Simulation summary

a-C₀.₅₈H₀.₂₈Si₀.₁₄ (ρ = 1.901 g/cm³) | r2SCAN+rVV10 (remark: a learned potential made the glass) | elastic modulus (E): 124.791 GPa | average CN: 3.417 | average bond length: 1.669 Å | energy of formation from the elements: 0.250 eV atom⁻¹ | hydrostatic pressure: -0.414 GPa
a-Ge₇S₃₀Sb₁₉Te₄₄ | r2SCAN with HSE06's shift (remark: a learned potential made the glass) | real part of the refractive index at 1550 nm: 3.982
a-Si₀.₃₃₃₃O₀.₆₆₆₇, Eu_{Si} center, mean over sites, Fermi level at the valence band's top, against distorted bcc Eu and Si | r2SCAN meta-GGA (remark: the same calculation in HSE06 failed its lab check; a learned potential made the glass) | formation energy in charge state 0: 3.95 eV | formation energy in charge state -1: 5.53 eV | formation energy in charge state -2: 11.39 eV
a-Si–N (42.9 at.% Si and 57.1 at.% N), As_{N} center, mean over sites | HSE06 hybrid DFT (remark: this method failed its lab check in oxides; a learned potential made the glass; the carrier often lies away from the defect) | (0/1−) level relative to the valence band maximum: 3.17 eV | (0/1−) level's depth below the conduction band minimum: 1.04 eV
amorphous Si76Ga24 oxide | r2SCAN with HSE06's shift (remark: a learned potential made the glass) | calculated optical band gap Eg from the Tauc plot: 5.316 eV | real part of the refractive index at 633 nm: 1.529
a-Si₀.₄₃Y₀.₂₆Al₀.₂₄B₀.₀₇O₁.₇₁₅ | r2SCAN+rVV10 (remark: a learned potential made the glass; this method failed its lab check; its conductivities tend to be low) | Allen-Feldman thermal conductivity at 100 K: 0.411 W/mK | Allen-Feldman thermal conductivity at 150 K: 0.567 W/mK | Allen-Feldman thermal conductivity at 200 K: 0.676 W/mK | Allen-Feldman thermal conductivity at 250 K: 0.754 W/mK | Allen-Feldman thermal conductivity at 400 K: 0.887 W/mK | Allen-Feldman thermal conductivity at 500 K: 0.932 W/mK
a-In₀.₆₄Hf₀.₁₉Si₀.₁₇O₁.₆₈ | r2SCAN+rVV10 (remark: a learned potential made the glass) | specific mass: 6.57 g/cm^3
a-Zn₀.₅₄Ge₀.₃Sn₀.₁₆O₁.₄₆ | r2SCAN+rVV10 (remark: a learned potential made the glass) | high-frequency dielectric constant: 3.77 | total static dielectric constant: 12.0
a-Ge₅Se₁₆Te₇₉ | r2SCAN+rVV10 (remark: a learned potential made the glass) | specific mass: 5.46 g/cm^3
amorphous Ge31As14Si14Se32.8S8.2 | HSE06 hybrid DFT (remark: a learned potential made the glass) | calculated Eg (without band tails): 1.901 eV
a-Y₀.₄O₀.₆, Si_{Y} center, mean over sites | r2SCAN meta-GGA (remark: the same calculation in HSE06 failed its lab check; a learned potential made the glass) | (1+/0) level relative to the valence band maximum: 3.68 eV | (0/1−) level relative to the valence band maximum: 3.23 eV | (1+/1−) level relative to the valence band maximum: 3.45 eV
a-B₀.₇N₀.₃ (ρ = 3.190 g/cm³) | r2SCAN+rVV10 (remark: a learned potential made the glass; the glass is under strong stress; this method failed its lab check; its conductivities tend to be low) | Allen-Feldman thermal conductivity at 100 K: 0.495 W/mK | Allen-Feldman thermal conductivity at 150 K: 0.980 W/mK | Allen-Feldman thermal conductivity at 200 K: 1.47 W/mK | Allen-Feldman thermal conductivity at 250 K: 1.90 W/mK | Allen-Feldman thermal conductivity at 400 K: 2.79 W/mK | Allen-Feldman thermal conductivity at 500 K: 3.12 W/mK
amorphous Hf46Zr35Si19 oxide | r2SCAN+rVV10 (remark: a learned potential made the glass) | gravimetric density: 6.798 g/cm^3 | elastic modulus (E): 140.272 GPa | mean number of nearest neighbours around a cation: 6.035 | average bond length: 2.059 Å | energy of formation from the elements: -3.538 eV atom⁻¹
a-Si₀.₇₁Al₀.₂₉OxNy (N/(N+O) = 0.4) | r2SCAN with HSE06's shift (remark: a learned potential made the glass) | calculated optical band gap Eg from the Tauc plot: 5.283 eV | real part of the refractive index at 633 nm: 1.743
amorphous Zr67Y26Si7 oxynitride with 36% N | r2SCAN+rVV10 (remark: a learned potential made the glass; this method failed its lab check; its conductivities tend to be low) | Allen-Feldman thermal conductivity at 100 K: 0.477 W/mK | Allen-Feldman thermal conductivity at 150 K: 0.662 W/mK | Allen-Feldman thermal conductivity at 200 K: 0.792 W/mK | Allen-Feldman thermal conductivity at 250 K: 0.882 W/mK | Allen-Feldman thermal conductivity at 400 K: 1.02 W/mK | Allen-Feldman thermal conductivity at 500 K: 1.06 W/mK
a-Ti₀.₅₆Nb₀.₄₄O₂.₂₂ | r2SCAN+rVV10 (remark: a learned potential made the glass) | high-frequency dielectric constant: 4.99 | total static dielectric constant: 25.5